DFT results

compound & symmetry & theory & remark & result \\
\hline
Ca4Zn & P-421c & r2SCAN & - & interband ε2 (0.5 eV) 83; interband ε2 (0.75 eV) 55; interband ε2 (1 eV) 27; interband ε2 (1.25 eV) 15; interband ε2 (1.5 eV) 9.4; interband ε2 (2 eV) 4.9 \\
MgZrMoO6 & P42nm & HSE06 & - & computed least direct gap 3.03 eV; computed band gap with spin-orbit coupling 3.03 eV \\
As$_{2}$PuTc$_{4}$ & Cmmm & r2SCAN & - & mean Bader basin volume (Pu) 20.8 Å³; mean Bader basin volume (Tc) 15.3 Å³; mean Bader basin volume (As) 18.5 Å³ \\
F$_{6}$GeTi & Fm-3m & r²SCAN+U & - & bulk modulus 66 GPa \\
NiPdRh & I4mm & r2SCAN & - & plasma frequency 6.52 eV; rms Fermi velocity 4.85 ×10⁵ m/s; resistivity times mean free path 6.71 ×10⁻¹⁶ Ω m²; lowest plasma frequency 5.60 eV; highest plasma frequency 6.94 eV; resistivity times mean free path along best axis 5.64 ×10⁻¹⁶ Ω m² \\
Ba$_{2}$In$_{3}$Mg$_{4}$Sn & P-4m2 & r2SCAN & - & states at the Fermi level per eV per atom of its element (Ba 5d) 0.64; states at the Fermi level per eV per atom of its element (In 5s) 0.067; states at the Fermi level per eV per atom of its element (In 5p) 0.86; states at the Fermi level per eV per atom of its element (Sn 5s) 0.049; states at the Fermi level per eV per atom of its element (Sn 5p) 0.71 \\
ScTiGe4 & Amm2 & r2SCAN & - & interband ε2 (0.5 eV) 63; interband ε2 (0.75 eV) 36; interband ε2 (1 eV) 45; interband ε2 (1.25 eV) 35; interband ε2 (1.5 eV) 30; interband ε2 (2 eV) 24 \\
O$_{4}$RuSb & P2$_{1}$/c & r2SCAN & - & energy above hull 0.0 meV/atom; cohesive energy 4.72 eV/atom; density 7.04 g/cm³; formation energy with spin-orbit coupling -1.345 eV/atom \\
GeLa$_{4}$P$_{2}$ & Cmcm & r²SCAN+rVV10 & - & mean Bader basin volume (La) 26.2 Å³; mean Bader basin volume (Ge) 40.1 Å³; mean Bader basin volume (P) 32.3 Å³ \\
ZrF4 & P-1 & HSE06 & - & computed least direct gap 7.90 eV; computed band gap with spin-orbit coupling 7.75 eV \\
AgCl$_{5}$MnTl & P-1 & r²SCAN+U+rVV10 & - & mean Bader basin volume (Tl) 31.2 Å³; mean Bader basin volume (Ag) 17.2 Å³; mean Bader basin volume (Mn) 10.7 Å³; mean Bader basin volume (Cl) 27.4 Å³ \\
CoHfPtZn & F-43m & r2SCAN & - & formation energy -0.65 eV per atom \\
MnS$_{3}$Sn$_{2}$ & Pnma & r²SCAN+rVV10 & - & field gradient Vzz (Mn) 2.22 ×10²¹ V/m²; field gradient's asymmetry (Mn) 0.42; quadrupole coupling size (Mn) 17.7 MHz; highest NQR line (Mn) 5.14 MHz \\
Ca$_{2}$Ge$_{3}$Li & Pnnm & r2SCAN & - & resistivity times mean free path along worst axis 639 ×10⁻¹⁶ Ω m² \\
PdRh$_{2}$Zn$_{4}$ & I4/mmm & r2SCAN & - & elastic constant (C11) 218 GPa; elastic constant (C12) 122 GPa; elastic constant (C13) 121 GPa; elastic constant (C33) 225 GPa; elastic constant (C44) 90.6 GPa; elastic constant (C66) 90.8 GPa \\
Bi$_{2}$Li$_{3}$S$_{6}$Tb & C2/m & r2SCAN & 4f levels left out & energy above hull 1 meV/atom; density 5.14 g/cm³; formation energy with spin-orbit coupling -1.219 eV/atom \\